First-principles data

P_S–V_S complex with the vacancy across the layer in free-standing monolayer 2H-WS2; HSE06; stable defect charge q (E_F = midgap) -1 e; highest thermodynamically stable charge state 0.00 e; smallest stable q (signed) -1 e
Ge on N's site in free-standing monolayer h-BN; dielectric-dependent range-separated hybrid r2SCAN; stable defect charge q (E_F = midgap) 0.00 e; highest thermodynamically stable charge state 1 e; smallest stable q (signed) -1 e
chromium adatom on a free-standing trigonal-prismatic (2H) WSe2 monolayer; rev-vdW-DF2; stable defect charge q (E_F = midgap) 0.00 e
substitutional defect Bi_Se in an unsupported InSe sheet one monolayer thick; HSE06; stable defect charge q (E_F = midgap) -1 e; highest thermodynamically stable charge state 1 e; smallest stable q (signed) -1 e
O_S in free-standing monolayer 2H-MoS2 under 4% biaxial tensile strain; HSE06; stable defect charge q (E_F = midgap) 0.00 e; q of the only stable charge state 0.00 e
vacancy of Sb in free-standing monolayer antimonene (buckled honeycomb); HSE06 (remark: a charge is only barely stable); stable defect charge q (E_F = midgap) 0.00 e; highest thermodynamically stable charge state 1 e; smallest stable q (signed) -1 e
same-plane nearest-neighbor selenium vacancy pair in an isolated 2H-MoSe2 monolayer; dielectric-dependent range-separated hybrid r2SCAN; stable defect charge q (E_F = midgap) 0.00 e; highest thermodynamically stable charge state 0.00 e; smallest stable q (signed) -1 e
Mn_Hf defect in a free-standing 1T-HfSe2 monolayer; rev-vdW-DF2; stable defect charge q (E_F = midgap) 0.00 e
freestanding 1T-PtSe2 monolayer with one Ti adatom; dielectric-dependent range-separated hybrid r2SCAN (remark: a charge is only barely stable); stable defect charge q (E_F = midgap) 0.00 e; highest thermodynamically stable charge state 2 e; smallest stable q (signed) -1 e
a vacancy of S in free-standing monolayer GeS (puckered); dielectric-dependent range-separated hybrid r2SCAN (remark: a charge is only barely stable); stable defect charge q (E_F = midgap) 0.00 e; highest thermodynamically stable charge state 1 e; smallest stable q (signed) -2 e
Te vacancy (V_Te) in an unsupported GaTe monolayer; r2SCAN+rVV10; stable defect charge q (E_F = midgap) 0.00 e
freestanding 1T-SnSe2 monolayer with one Al adatom; rev-vdW-DF2; stable defect charge q (E_F = midgap) 1 e